When an O atom (bonded to 2 Ga and 1 Zn; 2.86 Å from the defect) at an O vacancy holding two H (charge 0; as two H on metals; the missing O was bonded to 3 Ga; nearest metals Ga at 1.8 Å, Ga at 2.1 Å, Ga at 2.2 Å, Zn at 3.4 Å and Ga at 3.5 Å) in amorphous Ga-Zn mixed oxide with a molar Ga-to-Zn ratio of 2:1 is calculated with HSE06 on r2SCAN geometries (remark: such values missed their lab check; a learned potential made the glass), the C_Q (e²qQ/h) of ¹⁷O is 5.92 MHz.

When an O atom (bonded to 1 In and 2 Ga; 2.70 Å from the defect) at interstitial H (charge -1; as H on metal; nearest metals Ga at 1.6 Å, Ga at 2.9 Å, In at 3.0 Å, Zn at 3.5 Å and Ga at 3.5 Å) in In-Ga-Zn oxide (amorphous, 3:2:1 metal atomic ratio) is calculated with r²SCAN (remark: such values missed their lab check; a learned potential made the glass; usually not the lowest form at this charge), the C_Q (e²qQ/h) of ¹⁷O is 5.59 MHz and the quadrupolar asymmetry parameter η_Q is 0.06.

When an O atom (bonded to 3 Ga; 2.56 Å from the defect) at an O vacancy (charge +2; the missing O was bonded to 3 Ga; nearest metals Ga at 2.4 Å, Ga at 2.7 Å, Ga at 2.8 Å, Ga at 3.0 Å and Ga at 3.0 Å) in Ga2O3 in the amorphous phase is calculated with LAK on r2SCAN geometries (remark: such values missed their lab check; a learned potential made the glass), the C_Q (e²qQ/h) of ¹⁷O is 3.29 MHz.

When an O atom (bonded to 1 In, 1 Ga and 1 Zn; to 1 In, 1 Ga and 2 Zn without the defect; 2.70 Å from the defect) at interstitial H (charge +1; as a hydroxyl; nearest metals Ga at 2.3 Å, Zn at 2.4 Å, Zn at 2.4 Å, Ga at 2.7 Å and Zn at 2.7 Å) in In-Ga-Zn oxide (amorphous, 1:3:2 metal atomic ratio) is calculated with HSE06 on r2SCAN geometries (remark: such values missed their lab check; a learned potential made the glass), the C_Q (e²qQ/h) of ¹⁷O is 5.06 MHz.

When an O atom (bonded to 1 Ga and 2 Zn; 3.28 Å from the defect) at an O vacancy with one H 3.5 Å away (charge -1; as H on metal; the missing O was bonded to 1 In and 3 Zn; the metals nearest to the vacant site are In at 1.6 Å, In at 1.8 Å, Zn at 2.0 Å, Zn at 3.6 Å and In at 3.9 Å) in amorphous InGaZnO4 (cooled at 270 K/ps) is calculated with r²SCAN (remark: such values missed their lab check; a learned potential made the glass; metals trap two of the electrons, and in HSE06 such forms are almost never as stable as charge +1; includes a lasting rearrangement of the glass), the C_Q (e²qQ/h) of ¹⁷O is 4.35 MHz and the quadrupolar asymmetry parameter η_Q is 0.23.

When an O atom (bonded to 4 In; 2.93 Å from the defect) at interstitial H (charge -1; as H on metal; nearest metals Zn at 1.8 Å, In at 2.0 Å, In at 3.3 Å, In at 3.3 Å and In at 3.4 Å) in amorphous In-Zn oxide (In:Zn = 5:1) is calculated with LAK on r2SCAN geometries (remark: such values missed their lab check; a learned potential made the glass; usually not the lowest form at this charge), the C_Q (e²qQ/h) of ¹⁷O is -3.05 MHz.

We ran HSE06 on r2SCAN geometries on an O atom (of a hydroxyl; neighbours In at 2.17 Å (which has 6 O), In at 2.20 Å (6 O), In at 2.44 Å (6 O); H at 1.020 Å; 1.02 Å from the defect) at interstitial H (charge +1; as a hydroxyl; nearest metals In at 2.5 Å, In at 2.6 Å, In at 2.8 Å, Ga at 2.8 Å and In at 3.1 Å) in amorphous In-Ga mixed oxide with a molar In-to-Ga ratio of 2:1 (remark: such values missed their lab check; a learned potential made the glass) and found that its C_Q (e²qQ/h) of ¹⁷O is -3.18 MHz and its quadrupolar asymmetry parameter η_Q is 0.44.

We ran r²SCAN on an O atom (bonded to 1 In and 3 Ga at 1.93 to 2.43 Å) in amorphous In-Ga mixed oxide with a molar In-to-Ga ratio of 1:2 (quenched structure 3, no defects) (remark: such values missed their lab check; a learned potential made the glass; the sign means little, as η is near 1) and found that its C_Q (e²qQ/h) of ¹⁷O is 2.86 MHz and its quadrupolar asymmetry parameter η_Q is 0.94.

When an O atom (bonded to 4 In; 4.00 Å from the defect) at an O vacancy holding one H (charge +1; as H on metal; the missing O was bonded to 3 In and 1 Zn; nearest metals In at 2.3 Å, In at 2.4 Å, In at 2.4 Å, Zn at 2.7 Å and In at 2.9 Å) in amorphous In-Zn mixed oxide with a molar In-to-Zn ratio of 2:1 is calculated with r²SCAN (remark: such values missed their lab check; a learned potential made the glass; the structure isn't a minimum in HSE06; includes a lasting rearrangement of the glass), the C_Q (e²qQ/h) of ¹⁷O is -3.58 MHz and the quadrupolar asymmetry parameter η_Q is 0.81.

When an O atom (bonded to 4 In; 3.37 Å from the defect) at interstitial H (charge -1; as a hydroxyl; nearest metals Ga at 2.4 Å, In at 2.6 Å, In at 2.7 Å, In at 2.8 Å and In at 2.9 Å) in amorphous In-Ga mixed oxide with a molar In-to-Ga ratio of 3:1 is calculated with r²SCAN (remark: such values missed their lab check; a learned potential made the glass; metals trap two of the electrons, and in HSE06 such forms are almost never as stable as charge +1; includes a lasting rearrangement of the glass), the C_Q (e²qQ/h) of ¹⁷O is -2.23 MHz and the quadrupolar asymmetry parameter η_Q is 0.88.

When an O atom (bonded to 3 Ga; 2.63 Å from the defect) at an O vacancy with one H 2.4 Å away (charge -1; as H on metal; the missing O was bonded to 1 In and 2 Ga; the metals nearest to the vacant site are Ga at 1.3 Å, In at 1.9 Å, Ga at 2.2 Å, Ga at 3.6 Å and In at 3.6 Å) in amorphous In-Ga mixed oxide with a molar In-to-Ga ratio of 1:1 is calculated with r²SCAN (remark: such values missed their lab check; a learned potential made the glass; metals trap two of the electrons, and in HSE06 such forms are almost never as stable as charge +1; the sign means little, as η is near 1), the C_Q (e²qQ/h) of ¹⁷O is 5.26 MHz and the quadrupolar asymmetry parameter η_Q is 0.95.

When an O atom (bonded to 1 In and 2 Ga; to 1 In, 2 Ga and 1 Zn without the defect; 1.79 Å from the defect) at interstitial H (charge +1; as a hydroxyl; nearest metals Zn at 2.3 Å, Zn at 2.4 Å, Ga at 2.8 Å, Zn at 3.1 Å and Ga at 3.2 Å) in amorphous In-Ga-Zn oxide (In:Ga:Zn = 1:1:2) is calculated with LAK on r2SCAN geometries (remark: such values missed their lab check; a learned potential made the glass; the sign means little, as η is near 1), the C_Q (e²qQ/h) of ¹⁷O is -2.62 MHz.